The (11-20) facet of NbTaCr2C4 [R-3m] (4.6 Å film) was studied in DFT-PBEsol, where its work function equals 4.46 eV.
The (010) facet of Ga2IrSr2 [C2/m] (8.7 Å film) was studied in HISS, where its work function equals 3.03 eV.
The (100) surface of Ru2NiCuAl4 [I4mm] (6.0 Å film) was studied in HSE12s, where its work function equals 4.72 eV.
A nanosheet of VMoS3Se [Pm] (2 layers) was studied in BEEF-vdW (remark: doubtful), where its work function equals 5.89 eV.
The (10-10) facet of Au6SrBa2 [P6/mmm] (21.4 Å film) was studied in DFT-PBEsol, where its work function equals 3.34 eV.
Within r2SCAN+D3(BJ), a nanosheet of HfSTe [Pm] (2 layers) is found to have a work function of 4.99 eV.
The (101) facet of Ni4Pt5Fe4 [I4/m] (10.3 Å film) was studied in DFT-PBEsol, where its work function equals 4.91 eV.
Within hybrid DFT (HSE06), the (101) facet of ZnRh3Cr2 [P4/mmm] (8.5 Å film) is found to have a work function of 3.96 eV.
The (100) facet of CrB-type GaLa (4.5 Å film) was studied in hybrid DFT (HSE06), where its work function equals 2.59 eV.
Within DFT-PBEsol, the (0001) facet of Ti12Zr6O [R-3m] (9.6 Å film) is found to have a work function of 4.41 eV.
Within DFT-PBEsol, the (100) surface of Y3CuO [Cmcm] (5.3 Å film) is found to have a work function of 2.87 eV.
Within BEEF-vdW, a slab model of the (10-10) surface of Sn4AuCo (about 8 Å thick ({211} on the underlying cubic axes), with In for the outermost Sn) (remark: doubtful: a label or description may not fit the structure that was computed) is found to have a work function of 4.41 eV.
The (110) facet of GaFeMn [I4mm] (3.7 Å film) was studied in DFT-PBEsol, where its work function equals 4.63 eV.
Within HSEsol, the (001) surface of Ti4Mo3 [C2/m] (10.4 Å film) is found to have a work function of 3.83 eV.
The (010) facet of Zn5AuCa6 [Cmmm] (15.3 Å film) was studied in hybrid DFT (HSE06), where its work function equals 3.17 eV.
The (11-20) facet of GaZr2C [R3m] (4.9 Å film) was studied in DFT-PBEsol, where its work function equals 3.41 eV.
The (100) facet of Au6Pd2Hf [C2/m] (11.7 Å film) was studied in DFT (r2SCAN), where its work function equals 4.61 eV.
The (001) facet of Zn2Cu2Au2Pd [C2/m] (12.5 Å film) was studied in r2SCAN+SOC, where its work function equals 4.62 eV.
Within hybrid DFT (HSE06), the (100) facet of Sn4FeMn [I422] (9.7 Å film) (remark: doubtful) is found to have a work function of 4.27 eV.
Within DFT (r2SCAN), the (110) surface of Sr3Mg2Au3Sn [Amm2] (8.2 Å film) is found to have a work function of 2.89 eV.
A neutral Ti vacancy (next to 4 S and 2 Se) in a sheet of Hf3Ti2S4Se6 (30-atom cell) was studied in TASK (remark: doubtful: the cell, or its vacuum, may be too small for this result), where its work function equals 6.44 eV.
Within hybrid DFT (HSE06), the (10-10) facet of Sr6SiSn2 [P-62m] (22.4 Å film) is found to have a work function of 2.25 eV.
Within MGGAC, the (001) surface of NbWB [Cmcm] (4.7 Å film) is found to have a work function of 3.96 eV.
The (100) surface of W6Mo [I4/mmm] (7.9 Å film) was studied in DFT-PBEsol (remark: doubtful: this method may have relaxed the cell to another structure than the given one), where its work function equals 4.20 eV.